Calculations on an O atom occupying a N lattice site (O_{N}) in Zr₃GeN (space group #63) (site fraction 1/6) with r2SCAN+D3(BJ)-ATM yield a substitution energy E_sub of -1.7 eV.